DFT results

formula; symmetry; method; result
Rb2Pd3S4; #70; r2SCAN meta-GGA; "electric field gradient V_zz at Rb -2.67 ×10²¹ V/m²; asymmetry parameter of the electric field gradient at Rb 0.10; magnitude of the Rb quadrupole coupling constant 8.61 MHz; highest Rb NQR frequency 4.31 MHz; electric field gradient V_zz at S -1.74 ×10²¹ V/m²; asymmetry parameter of the electric field gradient at S 0.65"
ErRh2Ge2; #139; r2SCAN meta-GGA; "intensity reflection coefficient at 450 nm 44 %; intensity reflection coefficient at 550 nm 51 %; intensity reflection coefficient at 633 nm 54 %; intensity reflection coefficient at 650 nm 55 %"
Mg12Ag6Al; #148; r2SCAN meta-GGA; density of states at the Fermi energy 0.31 per eV per atom
SrCuSn; #187; r2SCAN meta-GGA; "mean Bader basin volume V_Bader of Sr 20.1 Å3; mean Bader basin volume V_Bader of Cu 23.4 Å3; mean Bader basin volume V_Bader of Sn 35.5 Å3"